DFT results

Cu2S2SeSn (Cmc2_1, orthorhombic) was studied in r²SCAN (remark: without LO-TO splitting), where its maximum zone-center phonon frequency (no LO-TO splitting) equals 348 cm⁻¹.

CaCl6RbSb (P312, trigonal) was studied in PET-MAD-S 1.6 (machine-learned potential) (remark: without LO-TO splitting), where its maximum zone-center phonon frequency (no LO-TO splitting) equals 259 cm⁻¹.

Within r²SCAN, FeSc2V3 (P6_3/mmc, hexagonal) (remark: without LO-TO splitting) is found to have a maximum zone-center phonon frequency (no LO-TO splitting) of 283 cm⁻¹.

Cl2O2U (R-3m, rhombohedral) was studied in SevenNet-l3i5+D3(BJ) (machine-learned potential) (remark: without LO-TO splitting), where its maximum zone-center phonon frequency (no LO-TO splitting) equals 954 cm⁻¹.

La3LuRu4Sn2 (Amm2, orthorhombic) was studied in PET-OMat-S (machine-learned potential) (remark: without LO-TO splitting), where its maximum zone-center phonon frequency (no LO-TO splitting) equals 192 cm⁻¹.

Ba5C6Y (C2/m, monoclinic) was studied in MACE-MPA-0 (machine-learned potential) (remark: without LO-TO splitting), where its maximum zone-center phonon frequency (no LO-TO splitting) equals 299 cm⁻¹.

Ga2Hf2O7 (C2/m) was studied in PBEsol (remark: without LO-TO splitting), where its maximum zone-center phonon frequency (no LO-TO splitting) equals 785 cm⁻¹.

PdPt6 (C2/m, monoclinic) was studied in EAM (force field) (remark: without LO-TO splitting), where its maximum zone-center phonon frequency (no LO-TO splitting) equals 183 cm⁻¹.

CTe2 (P4_2/mnm, tetragonal) was studied in optB88-vdW (remark: without LO-TO splitting), where its maximum zone-center phonon frequency (no LO-TO splitting) equals 1048 cm⁻¹.

Within rVV10, Br6Li2Re (P-31m, trigonal) (remark: not the ground state; without LO-TO splitting) is found to have a maximum zone-center phonon frequency (no LO-TO splitting) of 262 cm⁻¹.

Within MACE-MPA-0 (machine-learned potential), CdCu4MgP4 (C2/m, monoclinic) (remark: without LO-TO splitting) is found to have a maximum zone-center phonon frequency (no LO-TO splitting) of 287 cm⁻¹.

Within PBEsol, AgSiY (P6_3/mmc, hexagonal) (remark: without LO-TO splitting) is found to have a maximum zone-center phonon frequency (no LO-TO splitting) of 312 cm⁻¹.